Simulation summary

formula; space group; system; experiment; theory; remark; result
ordered SnS0.5Se0.5; Pmn2_1; (100) face, 6.2 Å slab; -; HSE; -; theoretical lowest direct band-gap energy E_dir 1.389 eV
WMoBa2O8; I-4; -; -; r²SCAN; doubtful; effective mass of electrons 2.32 m0
4H-zinc sulphide; -; (11-20) face, 3.8 Å slab; bulk ZnS (4H, P63mc): band gap = 3.85 eV; r²SCAN; -; theoretical lowest direct band-gap energy E_dir 3.522 eV
InGa2P2As; Imm2; (010) surface, 4.0 Å film; -; PW91; -; surface energy per unit area 0.50 J/m²
ordered GaTe0.5Se0.5; R3m; two-dimensional crystal, 3L; -; PBEsol+D3(BJ); doubtful; electron affinity 4.01 eV
MoTiC; I-4m2; (100) face, 8.5 Å slab; -; GGA-PBEsol; -; density of states N(E) averaged over approximately E_F ± 0.2 eV 0.788 states/eV per atom
PdNi3; Pmmn; (100) surface, 8.3 Å film; -; PET-OMat-S (machine-learned potential); -; surface energy per unit area 1.69 J/m²
WMnCo2P2; Pmn2_1; -; -; WC; -; magnetic moment 0.57 Bohr magnetons per atom